When the decomposition of SiCl4* to SiCl3* + Cl* over silicon-terminated Mo3Si(110) with preadsorbed oxygen (16.3 atoms/nm²) (in-plane cell area 1.35 nm²) is calculated with harmonic transition-state theory on rev-vdW-DF2 (remark: this method missed its lab check on clean surfaces' barriers; the barrier may be too high, as the path starts above the reactants' lowest state; the surface itself rearranges; counts from the reactant's rearranged layer; the top may be too high, as its layer is in a higher form than the reactant's; the search may have missed a lower arrangement of the layer; may include a further rebuilding of the surface; the barrier may be too low, as DFT didn't follow the whole path; a lower path may have been missed; may be too fast, as any rise to the separated fragments isn't counted), the log10 of the reaction probability per collision from the gas (300 °C, if the layer doesn't block it) is -13.1. We ran harmonic transition-state theory on rev-vdW-DF2 on the dissociation step *Ir(CH2CHCH2)3 → *Ir(CH2CHCH2)2 + *CH2CHCH2 on O/Ir(111) with 5.0 O atoms per nm² already on the surface (in-plane cell area 1.61 nm²) (remark: this method missed its lab check on clean surfaces' barriers; any barrier to entering the layer is left out; DFT didn't follow the whole path; may be too fast, as any rise to the separated fragments isn't counted) and found that its log10 of the reaction probability per collision from the gas (300 °C, if the layer doesn't block it) is 0.0. We ran harmonic transition-state theory on optB88-vdW//rev-vdW-DF2 on H transfer from adsorbed CH3OH to the surface, leaving adsorbed CH3O, on Rh(111) already bearing 1.9 MeCp ligands per square nanometer (in-plane cell area 1.57 nm²) (remark: the same calculation in rev-vdW-DF2 missed its lab check on clean surfaces' barriers; any barrier to entering the layer is left out) and found that its log10 of the reaction probability per collision from the gas (300 °C, if the layer doesn't block it) is -3.0. When the reaction chd* → cyclo[CH2CHCHCHCHCH]* + H* on Mo(110) precovered with 2.3 (EtCp) per nm² (1.75 nm² cell, chd: 1,3-cyclohexadiene) is calculated with harmonic transition-state theory on rev-vdW-DF2 (remark: this method missed its lab check on clean surfaces' barriers; any barrier to entering the layer is left out; may be too fast, as any rise to the separated fragments isn't counted), the log10 of the reaction probability per collision from the gas (300 °C, if the layer doesn't block it) is 0.0. We ran harmonic transition-state theory on r²SCAN+rVV10//rev-vdW-DF2 on the reaction chd* → cyclo[CH2CHCHCHCHCH]* + H* on Ru(0001) precovered with 1.3 hfac per nm² (1.59 nm² cell, chd: 1,3-cyclohexadiene, hfac: hexafluoroacetylacetonate) (remark: the same calculation in rev-vdW-DF2 missed its lab check on clean surfaces' barriers; any barrier to entering the layer is left out; may be too fast, as any rise to the separated fragments isn't counted) and found that its log10 of the reaction probability per collision from the gas (300 °C, if the layer doesn't block it) is 0.0. We ran harmonic transition-state theory on optB88-vdW//rev-vdW-DF2 on SiHCl3* → SiHCl2* + Cl* on Si-terminated NbSi2(10-12) with 9.1 Cl nm⁻² preadsorbed (in-plane cell area 1.53 nm²) (remark: the same calculation in rev-vdW-DF2 missed its lab check on clean surfaces' barriers; the layer has a lower arrangement that the search missed; the surface itself rearranges; counts from the reactant's rearranged layer; the top may be too high, as its layer is in a higher form than the reactant's; the search may have missed a lower arrangement of the layer; may include a further rebuilding of the surface) and found that its log10 of the reaction probability per collision from the gas (300 °C, if the layer doesn't block it) is -20.1. We ran harmonic transition-state theory on RPBE//rev-vdW-DF2 on the reaction SiHCl3* → SiHCl2* + Cl* on Si-terminated C54-TiSi2(111) precovered with 3.9 (Cp) per nm² (in-plane cell area 1.82 nm²) (remark: the layer has a lower arrangement that the search missed) and found that its log10 of the reaction probability per collision from the gas (300 °C, if the layer doesn't block it) is -34.3. We ran harmonic transition-state theory on rev-vdW-DF2 on MoO2Br2* dissociation to MoO2Br* + Br* on the (112) face of Si-terminated tetragonal MoSi2 carrying 4.0 N(CH3)2 per nm² (in-plane cell area 1.24 nm²) (remark: this method missed its lab check on clean surfaces' barriers; the saddle has no imaginary mode on a rigid slab; the surface itself rearranges; any barrier to entering the layer is left out; may be too fast, as any rise to the separated fragments isn't counted) and found that its log10 of the reaction probability per collision from the gas (300 °C, if the layer doesn't block it) is 0.0. We ran harmonic transition-state theory on rev-vdW-DF2 on the elementary step W(CH3)6* → W(CH2)(CH3)5* + H* on the Si termination of tetragonal WSi2(112) at 6.4 nm⁻² Cl precoverage (in-plane cell area 1.24 nm²) (remark: this method missed its lab check on clean surfaces' barriers; the layer has a lower arrangement that the search missed; the surface itself rearranges; the layer rearranges into a higher form than its reference, and a lower one may exist; may include a further rebuilding of the surface; only an estimate, as no saddle converged; may be too fast, as any rise to the separated fragments isn't counted) and found that its log10 of the reaction probability per collision from the gas (300 °C, if the layer doesn't block it) is -9.8. When the reaction NiCp2* → Ni(Cp)* + (Cp)* on Ni/Si-terminated NiSi(111) precovered with 1.3 (Cp) per nm² (1.54 nm² cell) is calculated with harmonic transition-state theory on RPBE//rev-vdW-DF2 (remark: any barrier to entering the layer is left out; the saddle is mainly another motion than the bond's breaking; may be too fast, as any rise to the separated fragments isn't counted), the log10 of the reaction probability per collision from the gas (300 °C, if the layer doesn't block it) is -12.7. When Al(C2H5)3* → Al(C2H5)2* + C2H5* on C2H5-precovered (3.2 nm⁻²) Al/Ni-terminated NiAl(110) (in-plane cell area 0.94 nm²) is calculated with harmonic transition-state theory on optB88-vdW//rev-vdW-DF2 (remark: the same calculation in rev-vdW-DF2 missed its lab check on clean surfaces' barriers; the saddle has no imaginary mode on a rigid slab; any barrier to entering the layer is left out; may be too fast, as any rise to the separated fragments isn't counted), the log10 of the reaction probability per collision from the gas (300 °C, if the layer doesn't block it) is -0.2.